Calculated properties

LDA gives Sr2ZnHgO4 (P2/m) (remark: doubtful: it includes the strain energy of another functional's geometry) a mixing energy relative to SrZnO2 and SrHgO2 in the R-3m structure of 7.857 meV/atom.